According to DFT (r2SCAN), AlEu2O6Ti in P21/c has a plasma frequency of 0.54 eV, a rms Fermi velocity of 0.30 ×10⁵ m/s, a resistivity times mean free path of 52.8 ×10⁻¹⁶ Ω m², a lowest plasma frequency of 0.24 eV, a highest plasma frequency of 0.73 eV and a resistivity times mean free path along best axis of 30.8 ×10⁻¹⁶ Ω m².